Calculations on a substitutional Rh atom in the top layer of Ru(0001) with RPBE on rescaled rev-vdW-DF2 geometries (remark: the same calculation in rev-vdW-DF2 missed its lab check on pure metals) yield a substitution energy (Rh taken from solid Rh, Ru returned to solid Ru) of -0.28 eV and a segregation energy (from the like site 4.2 Å deep, negative if this site is favored) of -0.24 eV.